Calculated properties

galena (PbS) (Fm-3m) was studied in GW (G₀W₀@PBE), where its theoretical minimum direct band gap equals 0.717 eV. When it is measured, the smallest direct gap is 0.41 eV (rocksalt, 300 K).

Sn3Pb4SeTe6 (C2/m) was studied in HSE, where its theoretical minimum direct band gap equals 0.559 eV.

Within evGW0@r2SCAN, GaIn6As7 (R3, no. 146) (on the lattice of In6GaP7) is found to have a theoretical minimum direct band gap of 1.131 eV.

PbSbF5 (Cc, no. 9) was studied in LDA, where its theoretical minimum direct band gap equals 4.379 eV.

Within HSE, BiCu2SbS2Cl4 (Amm2, no. 38) is found to have a theoretical minimum direct band gap of 1.500 eV and a median optical transition energy of 5.941 eV.

C6H6O4 (P21, no. 4) (at 2 GPa) was studied in HSE06+D3, where its theoretical minimum direct band gap equals 4.602 eV.

Ge3SeTe2 (P3m1, no. 156) was studied in DD-r2SCANH, where its theoretical minimum direct band gap equals 0.811 eV.

Within HISS, C26H17F2NO4 (P-1, no. 2) (at 6 GPa) is found to have a theoretical minimum direct band gap of 3.732 eV.

Mo4La2O15 (P21/c, no. 14) (+0.5% biaxial strain in the (001) plane) was studied in r2SCAN0+SOC, where its theoretical minimum direct band gap equals 5.749 eV.

CdAg3KC6N6 (P312, no. 149) (+1% biaxial strain in the (0001) plane) was studied in HSE, where its theoretical minimum direct band gap equals 3.545 eV.

ZrPbSc2O6 (R3, no. 146) was studied in r2SCAN0, where its theoretical minimum direct band gap equals 5.416 eV and its median optical transition energy equals 9.325 eV.

Sc2CdS4 (R-3m, no. 166) was studied in LDA (VWN), where its theoretical minimum direct band gap equals 2.227 eV. Measurements on Sc2CdS4 (spinel, Fd-3m) find a band gap of 2.3 eV.